crystal & case & theory & remark & result \\
\hline
wurtzite-structure ZnO with 16.7% of its cation sites occupied by Mg & (0001)-oriented film at 0% biaxial strain, single Zn$_{40}$Mg$_{8}$O$_{48}$ special quasirandom structure, monodomain & LDA & not checked against measurements & piezoelectric coefficient e$_{33}$ 1.37 C/m²; piezoelectric coefficient e$_{31}$ -0.68 C/m²; piezoelectric coefficient e$_{15}$ -0.52 C/m²; effective piezoelectric stress coefficient e$_{31}$,f of a clamped film -1.41 C/m² \\
bare m-HfO$_{2}$($\bar{1}$11) surface & F atom (in C5HF6O2; bonded to C; F-C 1.33 Å; one of 2 alike) of reacted hexafluoroacetylacetone (enol) (split into C5HF6O2 (on Hf) and H (on O)), θ = 0.76 nm⁻² & HSE06 ΔSCF on r2SCAN+rVV10 geometries & its lab check passed, but had no case like this; other products may be lower & F 1s binding energy (referenced to the vacuum level of the adsorbate-free surface, calibrated to one measured line) 694.10 eV \\
La-doped polar orthorhombic (Pca2_1) Hf$_{0.5}$Zr$_{0.5}$O$_{2}$ with La on 6.25% of cation sites, compensating vacancies on 1.56% and uncompensated vacancies on 3.12% of the O sites & unstressed, disorder represented by a single Hf$_{15}$Zr$_{15}$La$_{2}$O$_{61}$ quasirandom cell & r2SCAN+rVV10 & - & effective CN of La 6.2; d$_{mean}$(La), bond length 2.418 Å; effective CN of Hf 6.6; d$_{mean}$(Hf), bond length 2.130 Å; effective CN of Zr 6.3; d$_{mean}$(Zr), bond length 2.140 Å \\
Si(100)-(2×1) surface with every surface dimer terminated by one H per atom & etch step (*Si)2SiCl2 → the surface without it + SiCl2(g) (SiCl2 leaving; once the site has reacted with 1 HCl), surface unit cell of 1.18 nm² & rev-vdW-DF2//r2SCAN+rVV10 & not checked against measurements & reaction energy to the adsorbed products, before desorption 2.58 eV \\
surface step CHCHCHCHCH* + O* → CHCHCCHCH* + OH* on the (110) face of molybdenum & - & RPBE//rev-vdW-DF2 & not checked against measurements & ΔE$_{rxn}$ (species adsorbed separately) 0.73 eV \\
dimerized Ge(100) slab (2×1 reconstruction, one terminal H per dimer atom) & band of the C-H stretch of CH2 bonded to C and N (mixed with the symmetric C-H stretch of CH3 bonded to N; antisymmetric C-H stretch of CH2 bonded to C and N; the lower in wavenumber of 2 such; one mode per cell) at the reacting site after the step Ge-H* + Hf(NEtMe)4 → Ge-Hf(NEtMe)3* + HNEtMe, 1.3 nm² supercell & rev-vdW-DF2 & the product may have lower forms & wave number (harmonic) 2868 cm-1 \\
gas-phase dissociation BF3(NHMe2)⁺ (in loosely held pieces) → BF2(NHMe2) + F⁺ & - & ωB97M-V//ωB97X-D3(BJ) & not checked against measurements & reaction energy for dissociation at 0 K 15.72 eV \\
amorphous SiO$_{2}$ (densified) containing one interstitial Zn atom & mean of per-cell minimum-energy sites & PBEsol on r2SCAN geometries & not checked against measurements; the glass is a bond-switching model & (+2/0) level relative to the valence band maximum 2.41 eV \\
amorphous InGaZnO$_{4}$ with an OH coverage of 6.9 nm⁻² & etch step *Ga + *OH + HF(g) + NH3(g) → *Ga-F + H2O(g) + NH3(g) (HF turning OH into H2O, with NH3 as the proton's relay, with its F going to Ga), surface unit cell of 1.16 nm² & RPBE//r2SCAN+rVV10 & not checked against measurements; a higher saddle may lie on the way; one patch of a glass that a learned potential made; the saddle covers only a later part of the step; the surface is metastable, as it has a lower form & reaction barrier with respect to the path's starting point 0.35 eV; E$_{TS}$ − E$_{separated}$ reactants -0.55 eV; maximum energy climb along the path through desorption, from any state to a later one 0.37 eV \\
surface step CH$_{3}$C* + O* → CH$_{2}$C* + OH* on the (0001) face of ruthenium & - & optB88-vdW//rev-vdW-DF2 & the same calculation in rev-vdW-DF2 missed its lab check & E$_{a}$ relative to separately adsorbed reactants 1.67 eV \\
gaseous Mo(PF3)3⁻ & doublet, anion of: tris(trifluorophosphine)molybdenum & ωB97X-D3(BJ) & - & molybdenum–phosphorus distance (centre to ligand) 2.179 Å; smallest angle subtended at molybdenum by two bonded phosphorus atoms 85 deg; widest angle at molybdenum between two Mo–P bonds 92 deg \\
orthorhombic HfO$_{2}$(100) slab supported on non-crystalline SiO$_{2}$ & Si atom (bonded to 4 O at 1.60 to 1.63 Å; 0.6 Å into the amorphous SiO2 from the interface) in a stack & HSE06 ΔSCF & atoms' shifts narrowly missed their lab check; one small model of the interface; the frozen core made Si's shifts 12% too large in test molecules & core-level shift (CLS) of Si 2p from its mean binding energy at interior sites of the amorphous SiO$_{2}$ -0.73 eV \\